Calculated properties

With LAK with a full core hole on r2SCAN geometries, we obtain for an O atom (neighbours In at 2.13 Å (which has 6 O), In at 2.14 Å (6 O), In at 2.21 Å (6 O)) in amorphous oxide with a metal composition of In:Ga:Zn = 4:1:1 (melt-quench model no. 1, without defects, 1 eV smearing, energy calibration from the experimental ZnO peak position) (remark: such values missed their lab check; a learned potential made the glass) a leading-edge position of the O K-edge XAS at σ_abs = 0.25 Mb of 531.19 eV, a centroid energy of the O K-edge absorption spectrum between 528 and 548 eV of 537.76 eV, an energy position of peak 1 of 2 in the O K-edge X-ray absorption near-edge structure of 533.1 eV and an absorption peak position E_peak at the O K edge (peak 2 of 2) of 536.6 eV.
With PBEsol on HSE06 geometries, we obtain for Cl on C's site next to interstitial F in 4H-SiC in P63mc (4H polytype, charge -1, spin 1/2, on the hexagonal site of C, about C1 symmetry, nucleus: Si with 4 C at 1.85 to 1.88 Å, 2.65 Å from the atom with the most spin) (remark: the isotropic part lacks core polarization) a Fermi-contact hyperfine coupling a for silicon-29 of -38.6 MHz and a ²⁹Si dipolar hyperfine coupling T (A∥ = a_iso + 2T) of -1.13 MHz.
With HSE06 ΔSCF on HSE06+D3(BJ) geometries, we obtain for a Hf atom (bonded to 6 O at 2.02 to 2.46 Å; 2.1 Å from the defect's centre; 2.0 Å into the amorphous HfO2 from the interface) at an O dangling bond (backed by one Hf) (charge -1; 2.0 Å into the amorphous HfO2 from the interface) in a stack of amorphous HfO2/monolayer WS2 stack (remark: atoms' shifts narrowly missed their lab check; one small model of the interface; the frozen core made Hf's shifts 21% too large in test molecules) a ΔEB(Hf 4f) referenced to the average line position inside the a-HfO2 layer without the defect of -0.41 eV.
With transition-state theory on r2SCAN+rVV10, we obtain for a single Ru adatom on monolayer h-BN under 3% of biaxial tension (remark: this method missed its lab check on barriers) a hop frequency per pathway in the easiest direction at 25 °C of 240000 s⁻¹, a hop frequency per pathway in the easiest direction at 100 °C of 6.4e+06 s⁻¹, a hop frequency per pathway in the easiest direction at 250 °C of 2.7e+08 s⁻¹ and a hop frequency per pathway in the easiest direction at 400 °C of 2.2e+09 s⁻¹.
Calculations on non-polar orthorhombic HfO2 (space group Pbcn) co-doped with 3.12 cat.% Si and 3.12 cat.% Ti (zero external stress, random alloy modelled by one Hf30SiTiO64 SQS) with r2SCAN (remark: not checked against measurements) yield a calculated bandgap energy (counting any defect levels) of 3.80 eV.
Calculations on a surface Ti atom (bonded to 5 N, and to F of the adsorbate; level with the adsorbate-free surface's top heavy atom; one of 4 alike) beside intact adsorbed TiF4 on bare (100) face of TiN (surface coverage 0.86 nm⁻²) with RPBE ΔSCF on r2SCAN+rVV10 geometries (remark: its lab check passed, but had no case like this) yield a ΔBE(Ti 2p3/2) vs. the substrate peak of 0.16 eV.
Calculations on a Cl atom (bonded to W, and to Ir of the surface; Cl-W 2.40 Å, Cl-surface Ir 2.40 Å; one of 2 alike) of intact adsorbed WCl5 on pristine Ir(111) (surface coverage 0.98 nm⁻²) with r2SCAN ΔSCF on r2SCAN+rVV10 geometries (remark: not checked against measurements) yield a ΔBE(Cl 2p3/2) vs. Cl bonded to H in HCl(g) (adsorbate-free surface work function Φ added) of -3.36 eV, a Cl 2p3/2 BE shift, initial-state part (adsorbate-free surface WF added, reference: Cl bonded to H in gas-phase HCl) of 1.03 eV and an electronic relaxation part of the work-function-corrected chlorine 2p3/2 XPS shift vs. Cl attached to H in HCl vapour (Φ of the adsorbate-free surface added) of -4.39 eV.
With PBE0-D3(BJ)/SMD//B3LYP-D4 with no outer waters, we obtain for the aqueous conversion of [Hf(HPO4)(H2PO4)(OH)3(H2O)]²⁻ (distorted octahedral, singlet, ligand bound by 2 phosphoryl O, protonated at phosphoryl O ×3) to [Hf(HPO4)2(OH)2]²⁻ (octahedral, singlet, ligand bound by 4 phosphoryl O, protonated at phosphoryl O ×2) (balanced by liquid water; ligand, in any protonation state: phosphate) (remark: not checked against measurements) a ΔG°(25 °C) of 1.4 kJ mol⁻¹.